First-principles data

r2SCAN+D3(BJ) predicts that BaSrMgH₆ (No. 156) (remark: doubtful) has an electron effective mass of 0.42 m_0.
PBEsol gives Mn₃Fe₄Co (No. 25) (remark: doubtful) a Co–neighbour distance averaged over the 12 closest atoms of 2.417 angstrom.